DFT results

graphite(0001), one impact of a neutral 14 eV Ar atom, incident at 60° from the normal, on a line that passes 1.74 Å from C at the top and 1.03 Å from C at the top, slab at 0 K, depths below the host's highest atom, negative above it
functional: r2SCAN molecular dynamics
remark: one trajectory, not a mean
distance from the impinging particle to its closest neighbor after 43.7 fs of simulation time: 2.24 angstrom
distance from the impinging particle to its closest neighbor after 51.1 fs of simulation time: 2.22 angstrom
distance from the impinging particle to its closest neighbor after 70.3 fs of simulation time: 2.67 angstrom
distance from the impinging particle to its closest neighbor after 89.6 fs of simulation time: 2.87 angstrom
distance from the impinging particle to its closest neighbor after 108.9 fs of simulation time: 3.29 angstrom
distance from the impinging particle to its closest neighbor after 128.1 fs of simulation time: 3.70 angstrom

restructured a-Si$_3$N$_4$ with NH$_2$ and NH, one impact of a neutral 50 eV Ar atom, θ = 0° from the surface normal, impact parameter b = 1.12 Å (N, depth 4.2 Å) and 0.41 Å (Si, depth 5.2 Å), T$_{slab}$ = 0 K, depth = 0 at the topmost host atom, negative above
functional: r2SCAN molecular dynamics
remark: one trajectory, not a mean; a learned potential made the glass
distance from the impinging particle to its closest neighbor after 380.1 fs of simulation time: 3.10 angstrom

bare Pt(111), one impact of a neutral 4 eV Xe atom, incident at 45° from the normal, on a line that passes 1.31 Å from Pt at the top and 1.61 Å from Pt at the top, slab at 0 K, depths below the host's highest atom, negative above it
functional: r2SCAN molecular dynamics
remark: one trajectory, not a mean
distance from the impinging particle to its closest neighbor after 161 fs of simulation time: 2.47 angstrom
distance from the impinging particle to its closest neighbor after 173 fs of simulation time: 2.48 angstrom
distance from the impinging particle to its closest neighbor after 245 fs of simulation time: 3.28 angstrom
distance from the impinging particle to its closest neighbor after 305 fs of simulation time: 3.58 angstrom
distance from the impinging particle to its closest neighbor after 335 fs of simulation time: 3.86 angstrom
distance from the impinging particle to its closest neighbor after 407 fs of simulation time: 4.81 angstrom

bare W(100), one impact of a neutral 25 eV He atom, incident along the normal, on a line that passes 0.19 Å from W 1.5 Å below the top and 0.21 Å from W 4.7 Å below the top, slab at 0 K, depths below the host's highest atom, negative above it
functional: r2SCAN molecular dynamics
remark: one trajectory, not a mean
distance from the impinging particle to its closest neighbor after 11.1 fs of simulation time: 1.01 angstrom
distance from the impinging particle to its closest neighbor after 13.7 fs of simulation time: 1.51 angstrom
distance from the impinging particle to its closest neighbor after 17.8 fs of simulation time: 2.01 angstrom
distance from the impinging particle to its closest neighbor after 19.8 fs of simulation time: 2.27 angstrom
distance from the impinging particle to its closest neighbor after 21.8 fs of simulation time: 2.67 angstrom
distance from the impinging particle to its closest neighbor after 25.6 fs of simulation time: 3.69 angstrom

bare Ru(0001), one impact of a neutral 25 eV F atom, incident along the normal, aimed at a point 0.1 Å from the highest Ru atom, on a line that passes 0.10 Å from Ru at the top and 1.48 Å from Ru 2.0 Å below the top, slab at 0 K, depths below the host's highest atom, negative above it
functional: r2SCAN molecular dynamics
remark: one trajectory, not a mean
distance from the impinging particle to its closest neighbor after 0.5 fs of simulation time: 2.96 angstrom
distance from the impinging particle to its closest neighbor after 4.3 fs of simulation time: 2.33 angstrom
distance from the impinging particle to its closest neighbor after 8 fs of simulation time: 1.70 angstrom
distance from the impinging particle to its closest neighbor after 12.4 fs of simulation time: 1.17 angstrom
distance from the impinging particle to its closest neighbor after 14.6 fs of simulation time: 1.31 angstrom
distance from the impinging particle to its closest neighbor after 20.1 fs of simulation time: 2.23 angstrom

rearranged form of amorphous SiO2 with F, one impact of a neutral 5 eV Cl atom, incident along the normal, aimed at a point 0.1 Å from the highest Si atom, on a line that passes 0.89 Å from F 0.8 Å above the top and 0.10 Å from Si 0.4 Å below the top, slab at 0 K, depths below the host's highest atom, negative above it
functional: r2SCAN molecular dynamics
remark: one trajectory, not a mean; a learned potential made the glass
distance from the impinging particle to its closest neighbor after 1.3 fs of simulation time: 3.26 angstrom
distance from the impinging particle to its closest neighbor after 13.3 fs of simulation time: 2.65 angstrom
distance from the impinging particle to its closest neighbor after 25.4 fs of simulation time: 2.08 angstrom
distance from the impinging particle to its closest neighbor after 35.2 fs of simulation time: 1.85 angstrom
distance from the impinging particle to its closest neighbor after 42.4 fs of simulation time: 1.96 angstrom
distance from the impinging particle to its closest neighbor after 70.4 fs of simulation time: 2.12 angstrom

clean Cu(111), one impact of a neutral 50 eV Ar atom, θ$_i$ = 0° from the normal, aim point 0.1 Å off the center of the widest top-layer gap, impact parameter b = 1.36 Å (top Cu) and 1.47 Å (top Cu), T$_{slab}$ = 0 K, depth = 0 at the topmost host atom, positive downward
functional: r2SCAN molecular dynamics
remark: one trajectory, not a mean
distance from the impinging particle to its closest neighbor after 22.7 fs of simulation time: 1.53 angstrom
distance from the impinging particle to its closest neighbor after 29.2 fs of simulation time: 1.64 angstrom
distance from the impinging particle to its closest neighbor after 90.4 fs of simulation time: 2.66 angstrom
distance from the impinging particle to its closest neighbor after 213.7 fs of simulation time: 2.45 angstrom
distance from the impinging particle to its closest neighbor after 301.7 fs of simulation time: 3.19 angstrom
distance from the impinging particle to its closest neighbor after 353 fs of simulation time: 4.46 angstrom

m-HfO$_2$($\bar{1}$11) fluorinated to 18.3 F atoms/nm², one impact of a neutral 15 eV Ar atom, incident along the normal, aimed at a point 0.1 Å from the highest Hf atom, on a line that passes 0.54 Å from F 1.8 Å above the top and 0.10 Å from Hf at the top, slab at 0 K, depths below the host's highest atom, negative above it
functional: r2SCAN molecular dynamics
remark: one trajectory, not a mean
distance from the impinging particle to its closest neighbor after 1.3 fs of simulation time: 3.24 angstrom
distance from the impinging particle to its closest neighbor after 8.9 fs of simulation time: 2.60 angstrom
distance from the impinging particle to its closest neighbor after 16.7 fs of simulation time: 2.00 angstrom
distance from the impinging particle to its closest neighbor after 23.8 fs of simulation time: 1.71 angstrom
distance from the impinging particle to its closest neighbor after 28 fs of simulation time: 1.78 angstrom
distance from the impinging particle to its closest neighbor after 44.1 fs of simulation time: 2.56 angstrom

Si(100)-(2×1), with one F on each dimer atom, one impact of a neutral 15 eV Ar atom, incident along the normal, aimed at a point 0.1 Å from the highest Si atom, on a line that passes 0.59 Å from F 1.5 Å above the top and 0.10 Å from Si at the top, slab at 0 K, depths below the host's highest atom, negative above it
functional: r2SCAN molecular dynamics
remark: one trajectory, not a mean
distance from the impinging particle to its closest neighbor after 1.3 fs of simulation time: 3.25 angstrom
distance from the impinging particle to its closest neighbor after 8.9 fs of simulation time: 2.61 angstrom
distance from the impinging particle to its closest neighbor after 16.7 fs of simulation time: 2.02 angstrom
distance from the impinging particle to its closest neighbor after 23.7 fs of simulation time: 1.72 angstrom
distance from the impinging particle to its closest neighbor after 25.8 fs of simulation time: 1.73 angstrom
distance from the impinging particle to its closest neighbor after 40.1 fs of simulation time: 2.66 angstrom

pristine (100) facet of MgO, one impact of a neutral 35 eV Ar atom, incident along the normal, on a line that passes 1.09 Å from O at the top and 1.11 Å from Mg at the top, slab at 0 K, depths below the host's highest atom, negative above it
functional: r2SCAN molecular dynamics
remark: one trajectory, not a mean
distance from the impinging particle to its closest neighbor after 0.7 fs of simulation time: 4.06 angstrom
distance from the impinging particle to its closest neighbor after 5.5 fs of simulation time: 3.46 angstrom
distance from the impinging particle to its closest neighbor after 10.4 fs of simulation time: 2.87 angstrom
distance from the impinging particle to its closest neighbor after 15.2 fs of simulation time: 2.31 angstrom
distance from the impinging particle to its closest neighbor after 20.3 fs of simulation time: 1.83 angstrom
distance from the impinging particle to its closest neighbor after 24.6 fs of simulation time: 1.60 angstrom

bare Si0.5Ge0.5(100), with buckled dimers (p(2×2)), one impact of a neutral 25 eV Ar atom, incident along the normal, on a line that passes 0.68 Å from Ge 4.4 Å below the top and 1.25 Å from Si 5.8 Å below the top, slab at 0 K, depths below the host's highest atom, negative above it
functional: r2SCAN molecular dynamics
remark: one trajectory, not a mean
distance from the impinging particle to its closest neighbor after 38.1 fs of simulation time: 2.31 angstrom
distance from the impinging particle to its closest neighbor after 45.3 fs of simulation time: 2.05 angstrom
distance from the impinging particle to its closest neighbor after 54.7 fs of simulation time: 1.61 angstrom
distance from the impinging particle to its closest neighbor after 94 fs of simulation time: 2.52 angstrom
distance from the impinging particle to its closest neighbor after 215.2 fs of simulation time: 2.69 angstrom
distance from the impinging particle to its closest neighbor after 359.2 fs of simulation time: 3.25 angstrom